{"formula": "elementary step CH₃C(CH)OH* → CH₃C(CH)O* + H* on the Si-terminated (011) surface of MnP-type RhSi (axes b < a < c)", "xc": "r2SCAN+rVV10//rev-vdW-DF2", "remark": "the same calculation in rev-vdW-DF2 missed its lab check", "forward activation barrier from the adsorbed reactant [eV]": 0.46}
{"formula": "the reaction Ta(CH3CH(CH2)CH3)I4* → Ta(CH3C(CH2)CH3)I4* + H* on Al-terminated Al3Ta(110)", "xc": "RPBE//rev-vdW-DF2", "forward activation barrier from the adsorbed reactant [eV]": 1.43}
{"formula": "the reaction Mo(NH3)F5* → Mo(NH3)F4* + F* on Mo/N-terminated β-Mo2N(001)", "xc": "r2SCAN+rVV10//rev-vdW-DF2", "remark": "the same calculation in rev-vdW-DF2 missed its lab check; may include the slab's own magnetism; the top lies below the separated reactants or products", "forward activation barrier from the adsorbed reactant [eV]": -0.06}
{"formula": "surface reaction BHN(C(CH₃)(NCH₃))(CH₃)(ads) → BN(C(CH₃)(NCH₃))(CH₃)(ads) + H(ads) on Ru(0001)", "xc": "optB88-vdW//rev-vdW-DF2", "remark": "the same calculation in rev-vdW-DF2 missed its lab check", "forward activation barrier from the adsorbed reactant [eV]": 0.24}
{"formula": "reaction Rh(acac)(CO)2* → Rh(CH3C(O)CHC(CH2)O)(CO)2* + H* on Rh(111) precovered with 1.3 acac per nm²", "case": "1.57 nm² cell, acac: acetylacetonate", "xc": "rev-vdW-DF2", "remark": "this method missed its lab check on clean surfaces' barriers", "forward activation barrier from the adsorbed reactant [eV]": 0.48, "energy of the activated complex relative to the reactant in the gas phase [eV]": -2.73, "ΔE_a,app (covered − clean), with gas-phase reference states [eV]": 0.20}
{"formula": "the reaction cyclo[C(CH2CH3)CH2CH2CHCH]* → EtCpH* + H* on Al/Co-terminated CoAl(110)", "case": "EtCpH: 1-ethylcyclopentadiene", "xc": "r2SCAN+rVV10//rev-vdW-DF2", "remark": "the same calculation in rev-vdW-DF2 missed its lab check; the slab's lower magnetic state isn't used", "forward activation barrier from the adsorbed reactant [eV]": 0.34}
{"formula": "H transfer from adsorbed CH₃C to the Mo/Si-terminated tetragonal MoSi₂(110) surface to give CH₂C* and H*", "xc": "RPBE//rev-vdW-DF2", "forward activation barrier from the adsorbed reactant [eV]": 0.82}
{"formula": "the reaction NCCN* → 2 CN* on Ir(111)", "xc": "rev-vdW-DF2", "remark": "this method missed its lab check", "forward activation barrier from the adsorbed reactant [eV]": 0.80}
{"formula": "Ti(NH)F₄*-to-Ti(HF)NF₃* step over the N/Ti-terminated TiN(100) facet", "xc": "optB88-vdW//rev-vdW-DF2", "remark": "the same calculation in rev-vdW-DF2 missed its lab check", "forward activation barrier from the adsorbed reactant [eV]": 1.88}
{"formula": "CHCHCHCHCH* → CHCHCCHCH* + H* step on the Si-terminated PtSi(011) slab (axes b < a < c)", "xc": "r2SCAN+rVV10//rev-vdW-DF2", "remark": "the same calculation in rev-vdW-DF2 missed its lab check", "forward activation barrier from the adsorbed reactant [eV]": 0.84}
{"formula": "reaction Ta(HN(CH3)2)(N(CH3)2)(NH)* → Ta(N(CH3)2)(NH)* + HN(CH3)2* on N-terminated ε-TaN(10-11)", "xc": "RPBE//rev-vdW-DF2", "forward activation barrier from the adsorbed reactant [eV]": 0.70}
{"formula": "CNH* → NH* + C* on Al-terminated γ-TiAl(110)", "xc": "r2SCAN+rVV10//rev-vdW-DF2", "remark": "the same calculation in rev-vdW-DF2 missed its lab check; the slab's lower magnetic state isn't used", "forward activation barrier from the adsorbed reactant [eV]": 0.66}
{"formula": "aluminum–ligand bond scission Al(CH₃CH(CH₂)CH₃)(CH₂CHCH₂)* → Al(CH₂CHCH₂)* + CH₃CH(CH₂)CH₃* on Al/Rh-terminated RhAl(110)", "xc": "RPBE//rev-vdW-DF2", "forward activation barrier from the adsorbed reactant [eV]": 0.95}
{"formula": "the reaction CuH* → Cu* + H* on Al-terminated θ-CuAl2(001)", "xc": "rev-vdW-DF2", "remark": "this method missed its lab check; the surface itself rearranges", "forward activation barrier from the adsorbed reactant [eV]": 0.37}
{"formula": "Si₂H₆* → 2 SiH₃* on N(CH₃)₂-precovered Mo(110) (4.5 N(CH₃)₂/nm²)", "case": "1.12 nm² surface supercell", "xc": "RPBE//rev-vdW-DF2", "remark": "it may split as it lands; only an estimate, as no saddle converged; the reactant is unbound in this method, so this means little", "forward activation barrier from the adsorbed reactant [eV]": 1.89}
{"formula": "CHCHCCHC* decomposition to CHCCCHC* + H* on the Si termination of C49-TiSi₂(021) in the a < c < b cell setting", "xc": "rev-vdW-DF2", "remark": "this method missed its lab check; the saddle has no imaginary mode on a rigid slab", "forward activation barrier from the adsorbed reactant [eV]": 1.91}